Crystal & Case & Theory & Remark & Result \\
\hline
SiO$_2$ (amorphous, free surface OH: 1.4 nm⁻²) & etch step (*O)SiF3 + HCl(g) → *OH + SiClF3(g) (HCl breaking the last Si-O back bond; once the site has reacted with 2 HF), Si center with bond distances of 1.56, 1.57 and 1.58 Å to F and 1.59 Å to O before reaction, 1.59 Å bond cleaved, 1.45 nm² simulation cell & HSE06-D3(BJ)//r2SCAN+rVV10 with a CCSD(T) cluster correction & r2SCAN+rVV10 missed its lab check on barriers; one patch of a glass that a learned potential made; one site of one small amorphous model; the surface is metastable, as it has a lower form & forward barrier from the adsorbed state 1.55 eV; saddle-point energy relative to the separated-reactant asymptote 1.33 eV; reverse barrier from the adsorbed products 1.07 eV; ΔE$_{overall}$ (maximum of later-state minus earlier-state energy, incl. desorption) 1.55 eV \\
unpassivated Ge(111)-2×2 surface with germanium adatoms & reaction NH3(g) → NH2* + H* (dissociative adsorption; NH2 goes to the Ge adatom and H to the Ge rest atom) at an adatom and the nearest rest atom (bare Ge and bare Ge), 1.66 nm² simulation cell & rev-vdW-DF2//r2SCAN+rVV10 & r2SCAN+rVV10 missed its lab check on barriers & E$_a$ (relative to the adsorbed state) 0.88 eV; ΔE$_{TS}$ with reactants at infinite separation as reference 0.50 eV; activation energy of the reverse reaction 0.68 eV \\
Si(100)-2×1 slab with one OH on every dimer atom on one side of the row and one H on every dimer atom on the other & reaction O-H* + Ta(NMe2)5 → O-Ta(NMe2)4* + HNMe2 (first ligand exchange), computational cell spanning 1.18 nm^2 & HSE06-D3(BJ)//r2SCAN+rVV10 with a ωB97M-V cluster correction & r2SCAN+rVV10 missed its lab check on barriers & forward barrier from the adsorbed state 0.10 eV; saddle-point energy relative to the reactant asymptote -0.96 eV; reverse barrier from the adsorbed products 1.55 eV; effective activation barrier E$_{eff}$ (maximum height of any state above any preceding state, desorption included) 1.02 eV \\